Simulation summary

[r2SCAN] V-Mo-Sn compound V₂MoSn (space group #123): states at Fermi level with spin-orbit coupling = 0.58 per eV per atom
[r2SCAN] cesium tin tungsten oxide Cs₂SnW₃O₁₂ (space group #5), Sn-119 Moessbauer spectrometry: isomer shift against CaSnO3 or SnO2 (Sn) = -0.03 mm/s, quadrupole splitting (Sn) = 0.17 mm/s, field gradient Vzz (Sn) = -2.00 ×10²¹ V/m², field gradient's asymmetry (Sn) = 0.19
[r2SCAN] palladium silver arsenide Pd₃Ag₂As₂ (space group #12): formation energy = -0.2 eV/atom
[r2SCAN] yttrium gold silicide Y₅Au₂Si₂ (space group #64): plasma frequency = 2.18 eV, rms Fermi velocity = 2.51 ×10⁵ m/s, resistivity times mean free path = 28.7 ×10⁻¹⁶ Ω m², lowest plasma frequency = 1.37 eV, highest plasma frequency = 2.71 eV, resistivity times mean free path along best axis = 19.2 ×10⁻¹⁶ Ω m²
[r2SCAN] calcium yttrium cobalt silicide CaYCo₂Si₄ (space group #38): permittivity at 633 nm (ε1) = -0.30, permittivity at 633 nm (ε2) = 11
[r2SCAN] Sc3NbSn2C2 (space group P3m1): electrons per atom (filled shells, Sc 3d) = 1.8, band centre from the Fermi level (filled shells, Sc 3d) = -2.40 eV, electrons per atom (filled shells, Nb 4d) = 4.0, band centre from the Fermi level (filled shells, Nb 4d) = -3.08 eV, electrons per atom (filled shells, Sn 5s) = 1.5, band centre from the Fermi level (filled shells, Sn 5s) = -7.40 eV
[r2SCAN] Ca2Cu3InGa4 (space group P-4m2): plasma frequency = 5.87 eV, rms Fermi velocity = 8.09 ×10⁵ m/s, resistivity times mean free path = 11.8 ×10⁻¹⁶ Ω m², lowest plasma frequency = 5.10 eV, highest plasma frequency = 6.22 eV, resistivity times mean free path along best axis = 10.2 ×10⁻¹⁶ Ω m²
[r2SCAN] LaNiRhSbAs (space group #129): net magnetic moment = 0.0 μB/atom
[r2SCAN] V2InC (space group P63/mmc): quadrupole coupling size (In) = 370 MHz, highest NQR line (In) = 61.6 MHz, field gradient Vzz (C) = 0.13 ×10²¹ V/m², field gradient's asymmetry (C) = 0.00
[HSE06] NbIBr3 (space group Immm): calculated band gap = 1.7 eV
[r²SCAN+U] Rb3PuF6 (space group C2): energy above hull = 37 meV/atom, density = 4.64 g/cm³
[r2SCAN] Ca-Ni-Rh-Sn compound Ca₂Ni₃RhSn₄ (space group #115): bulk modulus = 91 GPa
[r2SCAN] Sr-Ni-Pt-Ga compound SrNiPtGa₂ (space group #129): electrons per atom (filled shells, Ga 4p) = 2.4, band centre from the Fermi level (filled shells, Ga 4p) = -3.00 eV
[GW (G0W0 from r²SCAN)] antimony(III) sulfide (space group #12): calculated band gap = 1.9 eV; vs expt.: Sb2S3 (Pnma): band gap = 1.7 eV (0 K)
[r²SCAN+rVV10 shifted to the HSE06 gap] C₃H₁₀NBr (space group #11): refractive index at long wavelengths = 1.64, electronic permittivity = 2.70, refractive index at 589 nm = 1.66, birefringence at long wavelengths = 0.038, birefringence at 589 nm = 0.041, Abbe number = 46
[r2SCAN] Ta2Rh3Pt3 (space group Pmmm): reflectance (450 nm) = 59 %, reflectance (550 nm) = 61 %, reflectance (633 nm) = 58 %, reflectance (650 nm) = 57 %
[r²SCAN+U] strontium zinc nickel oxide Sr₃ZnNiO₆ (space group #167): elastic constant (C11) = 227 GPa, elastic constant (C12) = 83.3 GPa, elastic constant (C13) = 63.2 GPa, elastic constant (C33) = 277 GPa, elastic constant (C44) = 51.5 GPa, elastic constant (C14) = -0.7 GPa
[r2SCAN] ordered Mg₀.₅Zn₁.₅Pd (space group #12): field gradient Vzz (Mg) = 0.60 ×10²¹ V/m², field gradient's asymmetry (Mg) = 0.14, quadrupole coupling size (Mg) = 2.86 MHz, highest NQR line (Mg) = 0.856 MHz
[r2SCAN] K2TiO2Se (space group C2/c): mean Bader basin volume (K) = 20.6 Å³, mean Bader basin volume (Ti) = 8.3 Å³, mean Bader basin volume (O) = 17.1 Å³, mean Bader basin volume (Se) = 39.8 Å³
[r2SCAN] Sr-Pt-Au compound SrPt₂Au₁₀ (space group #69): volume = 19 Å³/atom
[r²SCAN+U] Fe2AlO4 (space group I-4m2): hole mass (in the ab plane) = 1.7 m_e
[r2SCAN] rubidium cobalt rhodium sulfide Rb₃CoRh₂S₆ (space group #12): nearest neighbours (Co–S) = 2.34 Å, nearest neighbours (Rh–S) = 2.41 Å, nearest neighbours (Rb–S) = 3.20 Å
[r²SCAN+rVV10] lanthanum copper indium selenide La₂CuInSe₄ (space group #63): electron density of states mass = 1.8 m_e, effective density of conduction states at 300 K = 6.2e+19 per cm³, distance to the next conduction band = 0.00 eV, hole mass = 1.0 m_e, hole density of states mass = 1.0 m_e, effective density of valence states at 300 K = 2.7e+19 per cm³
[r2SCAN] Ta-Ni-Al compound Ta₂Ni₃Al (space group #194): nearest neighbours (Ni–Ni) = 2.37 Å, nearest neighbours (Ni–Al) = 2.41 Å, nearest neighbours (Ta–Ni) = 2.79 Å
[r2SCAN] Sc(NO₃)₂(OH)·3H₂O (space group #2): r2SCAN gap without the coupling = 4.13 eV
[r²SCAN+rVV10 shifted to the HSE06 gap] cesium barium vanadium sulfide CsBaVS₄ (space group #62): refractive index at long wavelengths = 2.31, electronic permittivity = 5.34, refractive index at 589 nm = 2.54, birefringence at long wavelengths = 0.033, birefringence at 589 nm = 0.091, onset of direct absorption at 1 per μm = 2.56 eV
[r2SCAN] Ta2Ni2Rh (space group P4/mbm): resistivity times mean free path along worst axis = 33.7 ×10⁻¹⁶ Ω m²
[HSE06] Ca₂BiAt (space group #166): calculated least direct gap = 1.29 eV, calculated band gap with spin-orbit coupling = 0.71 eV, calculated least direct gap with spin-orbit coupling = 0.71 eV
[r²SCAN+U] potassium manganese molybdenum oxide K₄MnMo₄O₁₅ (space group #147): electrons per atom (filled shells, O 2p) = 4.8, band centre from the valence band top (filled shells, O 2p) = -2.92 eV
[r2SCAN] Ti6CuAl5 (space group Cmmm): mean Bader charge (Ti) = 0.86 e, mean Bader charge (Cu) = -1.46 e, mean Bader charge (Al) = -0.74 e
[r2SCAN] Sr-Mg-Ga-Al compound Sr₂MgGa₄Al₃ (space group #115): formation energy = -0.4 eV/atom
[r²SCAN+rVV10] La₄SiSb₂ (space group #122): states at the Fermi level per eV per atom of its element (La 5d) = 1.31, states at the Fermi level per eV per atom of its element (La 4f) = 0.11, states at the Fermi level per eV per atom of its element (Si 3p) = 0.19, states at the Fermi level per eV per atom of its element (Sb 5s) = 0.009, states at the Fermi level per eV per atom of its element (Sb 5p) = 0.13